formula, symmetry, system, theory, result
MgNiGa2, Cmcm, -, r2SCAN meta-GGA, "majority-minus-minority spin polarisation of the current 0.0 %; smallest principal value of the plasma frequency tensor 4.50 eV; max. eigenvalue of the ω_p tensor 6.54 eV; ρλ product 11.8 10⁻¹⁶ Ω m²; ρλ figure of merit along the optimum axis 9.8 10⁻¹⁶ Ω m²; resistivity × electron MFP, worst axis 18.2 10⁻¹⁶ Ω m²"
ScAlO₃ (scandium aluminate), #161, -, r2SCAN+rVV10, heat of formation -3.59 eV/atom
Cs₃MgI₅, #140, -, r2SCAN+rVV10, orientation-averaged dn/dp 58.47 10⁻³ per GPa; highest photoelastic stress coefficient 12.4 per TPa; maximum M_2 (longitudinal acoustic mode) 59.03 10⁻¹⁵ s³/kg; max. Brillouin FOM (n⁷p²/ρv) 353.5 10⁻⁹ m² s/kg
ordered Cs₀.₅Li₀.₅ReO₄, #164, -, r2SCAN meta-GGA, volume 19.1 Å3/atom
YTh₃, #166, -, DFT (PBEsol), volume 30.4 Å3/atom
Tl₂TiF₆, #164, -, "a calculation of effective masses (r2SCAN on HSE06's structure, without spin-orbit coupling)", "direction-averaged hole mass 1.68 m₀; electron density-of-states effective mass 16.66 m₀; lightest principal electron mass 12.18 m₀; largest principal value of the conduction-band effective mass tensor 46.64 m₀; energy of the next band above the CBM at the same k-point, relative to the CBM 0.03 eV; density of states effective mass of holes m_dh 5.10 m₀"
SrCu₂O₂, #141, temperature: 300, "Boltzmann equation in PET-MAD, on a structure that the potential relaxed and DFT didn't", "relative coherence contribution to the lattice thermal conductivity at 300 K (BTE, machine-learned potential) 15 %; four-phonon scattering rate normalized to the total rate for heat-carrying phonons at 300 K (BTE with MLP force constants) 19 %; Λ at κ_cum/κ_L = 0.5 (MLP-based phonon BTE, 300 K) 7.2 nm"
Zr₃Nb₆Ge₂C₇, #166, -, r2SCAN meta-GGA, density ρ 7.41 g/cm3; signed distance to the hull of all other phases (positive above) 16 meV per atom; cohesive energy (E_coh) 7.24 eV/atom; Fermi-level density of states 0.39 per eV per atom